DFT results

| Formula | Symmetry | System | Method | Remark | Result |
|---|---|---|---|---|---|
| cubic RuCrTa2 | Fm-3m, cubic | Mn substituting for Ru, sublattice concentration 1/8 | TM | - | density of states within about 0.4 eV of the Fermi level 0.417 states/eV per atom |
| tetragonal Cu2Co | I4/mmm, tetragonal | (001) face, slab thickness = 5.5 Å | GGA-PBEsol | - | mean distance to the nearest neighbour 2.452 Å; distance between the film's outermost nuclei 3.547 Å; shortest distance between two atoms 2.452 Å |
| cubic MnCrVTi | F-43m, cubic | - | DFT-LDA | - | density of states within about 0.2 eV of the Fermi level 1.077 states/eV per atom; mean Fermi velocity 3.956 10⁵ m/s |
| rhombohedral AlV3Zr2 | R-3m, rhombohedral | neutral vanadium antisite on the Al site, 24 atoms per supercell, pure elements as reference | GGA-PBEsol | - | formation energy 0.58 eV |
| orthorhombic Zn4HgTe5 | Imm2, orthorhombic | (100) face, slab thickness = 8.7 Å | Stillinger-Weber (force field) | - | surface energy 0.65 J/m² |
| monoclinic ZnCu5Au4 | C2/m, monoclinic | - | r2SCAN meta-GGA | - | lattice constant a 13.93 Å; lattice constant b 3.905 Å; lattice constant c 5.391 Å; density 13.71 g/cm³; mean distance to the nearest neighbour 2.645 Å; β of the conventional cell 104.6 ° |
| tetragonal Co5V4 | I4/mmm, tetragonal | - | MEAM (force field) | - | lowest optical phonon at the zone centre (negative if imaginary) 124.0 cm⁻¹ |
| PdFe4Pt2 | Cm | - | r2SCAN meta-GGA | - | density of states within about 0.4 eV of the Fermi level 0.638 states/eV per atom; spin polarisation near the Fermi level -58.28 %; largest spin moment on one atom 3.122 μB |
| monoclinic In3Se2S2 | C2/m, monoclinic | (001) face, slab thickness = 6.6 Å | HSE06 hybrid DFT | - | calculated band gap 0.00 eV |
| monoclinic Tl3ClBr2 | C2/m, monoclinic | I substituting for Cl, sublattice concentration 1/5 | PET-OMAD-S (machine-learned potential) | - | substitution energy 0.52 eV |
| rhombohedral ScMgSe2 | R3m, rhombohedral | Cl substituting for Se (site 1 of 2), sublattice concentration 1/14 | DFT-LDA | doubtful: it includes the strain energy of another functional's geometry | substitution energy 0.18 eV |
| tetragonal Co3Ti2Y | P4/mmm, tetragonal | (110) face, slab thickness = 10.5 Å | r2SCAN+rVV10 | - | surface energy 1.92 J/m² |